Simulation summary

formula & space group & case & theory & result & observed \\
\hline
GaBiO$_3$ & #167 & - & GGA-PBE & m$_e$* 0.45 m_0 & - \\
platinum(IV) sulfide & #164 & +0.8% axial strain in the [1$\bar{1}$00] direction & PBE+D3(BJ) & lattice parameter a 3.599 Å; lattice parameter c 4.646 Å; theoretical density 8.303 g/cm³; average nearest-neighbor distance 2.393 Å; minimum first-shell distance around Pt 2.393 Å; longest Pt–neighbour distance in the first coordination sphere 2.398 Å & unstrained PtS2 (CdI2 type (C6), P-3m1): a = 3.54, c = 5.02 Å; unstrained PtS2 (P-3m1): density 7.85 g/cm³ (300 K) \\